First-principles data

Q: What does r2SCAN meta-GGA give for B6CrTa4V in P2/m, #10?
A: The E_form is -0.51 eV/atom.

Q: What does vdW-DF2 give for LaIrSbO6 in P312 (remark: doubtful: it includes the strain energy of another functional's geometry)?
A: The E_form is -1.96 eV/atom.

Q: What does rev-vdW-DF2 give for Cl6CsV in C2/m, #12 (remark: doubtful: it includes the strain energy of another functional's geometry)?
A: The E_form is -1.47 eV/atom.

Task: estimate the PET-OMat-S+D3(BJ) (machine-learned potential) result for I5NaRb4 in Immm, #71.
Answer: E_form -1.69 eV/atom

Q: What does HSE06 hybrid DFT give for Mo4TaZr in Cmmm, #65 (remark: doubtful: it includes the strain energy of another functional's geometry)?
A: The E_form is -0.10 eV/atom.

Task: estimate the r2SCAN meta-GGA result for CsCl-type CaO.
Answer: E_form -2.74 eV/atom
When CaO (cubic, Fm-3m) is measured, the formation enthalpy is -635.1 kJ/mol (298 K).

Task: estimate the RPA@r2SCAN result for GeO6PbS in P312, #149.
Answer: E_form -1.29 eV/atom

Task: estimate the DFT (PBEsol) result for MnRhZr4 in I422, #97.
Answer: E_form -0.29 eV/atom

Q: What does SevenNet-0 (machine-learned potential) give for Li4OS5Sn2 in Cm, #8?
A: The E_form is -1.00 eV/atom.

Task: estimate the BEEF-vdW result for Pb3Sn2CdTe6 in C2/m (remark: doubtful: it includes the strain energy of another functional's geometry).
Answer: E_form -0.34 eV/atom

Task: estimate the r2SCAN meta-GGA result for Ge6MoV2 in C222, #21.
Answer: E_form -0.10 eV/atom

Q: What does DFT (PBEsol) give for AuPbTeF in P4/nmm?
A: The E_form is -0.89 eV/atom.